DFT results

We ran DFT-r2SCAN on KNa4GaO4 (#61) and found that its mean atomic volume is 14.4 Å3/atom.
We ran DFT-r2SCAN on Zr2Cu3AuAl2 (#156) and found that its mean atomic volume is 16.1 Å3/atom.
We ran DFT-r2SCAN on Y3IrSe2 (#70) and found that its mean atomic volume is 24.5 Å3/atom.
We ran DFT-r2SCAN on BaCaAg2In2 (#164) and found that its mean atomic volume is 28.6 Å3/atom.
When ScPd4Ag3 (#139) is calculated with DFT-r2SCAN, the mean atomic volume is 16.2 Å3/atom.
When La3Ni2IrZn3 (P-62m) is calculated with DFT-r2SCAN, the mean atomic volume is 20.2 Å3/atom.
When K2Pu3O6 (C2/m) is calculated with r2SCAN+U, the mean atomic volume is 18.9 Å3/atom.
We ran DFT-r2SCAN on Ti3Co4Ga (#166) and found that its mean atomic volume is 12.8 Å3/atom.